First-principles data

## amorphous SiO2 with 4.1 Si-CH3 per nm², etch step (*O)3Si(CH3) + HF(g) + NH3(g) → (*O)3SiF + CH4(g) + NH3(g) (HF replacing CH3, with NH3 as the proton's relay), at the Si that starts bonded to O at 1.61, O at 1.64, O at 1.66 and C at 1.84 Å, whose 1.84 Å bond breaks, 1.45 nm² cell
r2SCAN+rVV10 results
remark: one patch of a glass that a learned potential made; one site of one small amorphous model; the saddle covers only a later part of the step
lower-bound value of the transition structure's imaginary frequency: 721 cm⁻¹